First-principles data

Formula; Symmetry; Method; Result
monoclinic titanium vanadium oxide Ti4V2O9; No. 9; r2SCAN+U; "rms displacement u_rms of Ti along [100] at T = 298 K 0.065 Å; rms displacement of Ti along the b axis at 298 K 0.065 Å; root-mean-square displacement of titanium along the c axis at 298 K 0.063 Å; rms displacement u_rms of V along [100] at T = 298 K 0.062 Å; rms displacement of V along the b axis at 298 K 0.062 Å; root-mean-square displacement of vanadium along the c axis at 298 K 0.063 Å"
orthorhombic Li2ZnSiO4; No. 31; r²SCAN; "rms displacement u_rms of Li along [100] at T = 298 K 0.099 Å; rms displacement of Li along the b axis at 298 K 0.096 Å; root-mean-square displacement of lithium along the c axis at 298 K 0.103 Å; rms displacement u_rms of Zn along [100] at T = 298 K 0.075 Å; rms displacement of Zn along the b axis at 298 K 0.085 Å; root-mean-square displacement of zinc along the c axis at 298 K 0.083 Å"
BaVF7; P21/m; r²SCAN; "rms displacement u_rms of F along [100] at T = 298 K 0.145 Å; rms displacement of F along the b axis at 298 K 0.164 Å; root-mean-square displacement of fluorine along the c axis at 298 K 0.149 Å"
orthorhombic ordered Mg0.5Zn0.5Te; No. 31; r2SCAN+rVV10; "rms displacement u_rms of Te along [100] at T = 298 K 0.125 Å; rms displacement of Te along the b axis at 298 K 0.125 Å; root-mean-square displacement of tellurium along the c axis at 298 K 0.122 Å"
ZnFeTi(PO4)3; R3c; r2SCAN+U; "root-mean-square displacement of zinc along the c axis at 298 K 0.072 Å; root-mean-square displacement of zinc perpendicular to the c axis at 298 K 0.127 Å; root-mean-square displacement of iron along the c axis at 298 K 0.067 Å; root-mean-square displacement of iron perpendicular to the c axis at 298 K 0.074 Å; root-mean-square displacement of titanium along the c axis at 298 K 0.063 Å; root-mean-square displacement of titanium perpendicular to the c axis at 298 K 0.070 Å"
chalcopyrite ZnSiN2; -; r²SCAN; "root-mean-square displacement of zinc along the c axis at 298 K 0.071 Å; root-mean-square displacement of zinc perpendicular to the c axis at 298 K 0.064 Å; root-mean-square displacement of silicon along the c axis at 298 K 0.052 Å; root-mean-square displacement of silicon perpendicular to the c axis at 298 K 0.051 Å; root-mean-square displacement of nitrogen along the c axis at 298 K 0.060 Å; root-mean-square displacement of nitrogen perpendicular to the c axis at 298 K 0.059 Å"
triclinic calcium cobalt oxide Ca2Co3O8; No. 2; r2SCAN+U; "rms displacement u_rms of Ca along [100] at T = 298 K 0.077 Å; rms displacement of Ca along the b axis at 298 K 0.078 Å; root-mean-square displacement of calcium along the c axis at 298 K 0.075 Å; rms displacement u_rms of Co along [100] at T = 298 K 0.055 Å; rms displacement of Co along the b axis at 298 K 0.059 Å; root-mean-square displacement of cobalt along the c axis at 298 K 0.062 Å"
wurtzite MgO; P63mc; r²SCAN; "root-mean-square displacement of magnesium along the c axis at 298 K 0.081 Å; root-mean-square displacement of magnesium perpendicular to the c axis at 298 K 0.073 Å; root-mean-square displacement of oxygen along the c axis at 298 K 0.082 Å; root-mean-square displacement of oxygen perpendicular to the c axis at 298 K 0.074 Å"